{"compound": "A15 V3Co", "system": "Fe_V, 1/24 substitution", "method": "PBEsol", "ΔE_sub [eV]": 0.26}
{"compound": "tetragonal CaMg5La4", "space_group": "P4/mmm, tetragonal", "method": "HSE06", "remark": "doubtful: it includes the strain energy of another functional's geometry", "formation enthalpy [eV/atom]": -0.15}